compound & symmetry & theory & occupation n_3d per Fe atom & VBM-referenced center of mass of the occupied Fe 3d partial DOS [eV] & occupation n_4s per Ga atom & VBM-referenced center of mass of the occupied Ga 4s partial DOS [eV] & occupation n_4p per Ga atom & number of electrons in occupied 6d states per curium atom \\
\hline
FeGaCm3S7 & P63, No. 173 & r2SCAN meta-GGA & 6.4 & -3.24 & 0.9 & -8.56 & 1.7 & 1.9 \\